Simulation summary

We ran HSE on C on Si's site next to a vacancy of Si in 4H-SiC [P63mc] (4H polytype, charge -2, spin 1, on the hexagonal site of Si and the quasi-cubic site of Si, about C1 symmetry, nucleus: C with 4 C at 1.57 to 1.69 Å, part of the defect, 1.57 Å from the atom with the most spin) and found that its ¹³C hyperfine tensor eigenvalue with the smallest absolute value is -14.3 MHz, its intermediate-magnitude principal value of the ¹³C hyperfine tensor is -15.5 MHz, its largest-magnitude principal value of the ¹³C hyperfine tensor is -15.6 MHz and its core spin-polarisation contribution to the ¹³C Fermi contact term is 2.02 MHz.

We ran HSE on a vacancy of C next to a vacancy of C in C [Fd-3m] (charge 0, spin 1, about C2 symmetry, nucleus: C with 4 C at 1.54 to 1.56 Å, 4.4 Å from the atom with the most spin, mean of 2 alike) (remark: the ground state is unsure; may be spin-contaminated) and found that its ¹³C hyperfine tensor eigenvalue with the smallest absolute value is -6.86 MHz, its intermediate-magnitude principal value of the ¹³C hyperfine tensor is -7.01 MHz, its largest-magnitude principal value of the ¹³C hyperfine tensor is -11.2 MHz and its core spin-polarisation contribution to the ¹³C Fermi contact term is 1.50 MHz.